First-principles data

[r²SCAN+rVV10] ordered La3AsSe1.5S0.5 [C2/m]: K0 = 76 GPa
[r²SCAN] strontium scandium palladium arsenide Sr2ScPd3As4 [P-4m2]: K0 = 85 GPa
[r²SCAN] Co-Pd compound CoPd2 [C2/m]: K0 = 176 GPa
[r²SCAN] Sr3Cu2Fe2O5Se2 [I4/mmm]: K0 = 99 GPa
[r²SCAN] Ta-Mn-Pt compound TaMnPt6 [P4/mmm]: K0 = 254 GPa
[r²SCAN] Ba-Ca-Au compound BaCa2Au3 [Cmmm]: K0 = 47 GPa
[r²SCAN] ordered Hf0.5Ti0.5Au3 [Pmm2]: K0 = 164 GPa
[r²SCAN] Ti-W-Ir compound Ti4WIr3 [I4/mmm]: K0 = 235 GPa
[r²SCAN] La-Au-In-Ga compound La2Au3InGa4 [P-4m2]: K0 = 94 GPa
[r²SCAN] Ba2ScIrO6 [Fm-3m]: K0 = 164 GPa
[r²SCAN+rVV10] CsErNb6Br18 [P-31c]: K0 = 26 GPa
[r²SCAN+rVV10] In3AsSe6 [P-1]: K0 = 26 GPa